Calculations on the Ca_{Y}–V_{Y} center in cubic Y₂O₃ with PBE0 (remark: the host may rearrange around Ca_Y–v_Y(-1)) yield a (-/3-) transition level above the valence band of 2.59 eV.
Calculations on a V_{Ge} center in Li₂SrGeS₄ in I4̄2m (in the growth that favours it most) with r2SCAN with HSE06 band edges (remark: further charges may be stable) yield a formation energy at the VBM for charge state -4 of 11.45 eV.
With r²SCAN, we obtain for the CuAlTeSe (110) surface in Cc (Te termination above Al, from the bulk band edges) an ionization potential (IP) of 5.23 eV.
With r2SCAN with HSE06 band edges, we obtain for a Zn_{Mg} center in MgP₂O₆ in C2/c (site 4c at 0.25 0.25 0, in the growth that favours it most) a midgap formation energy of 0.10 eV.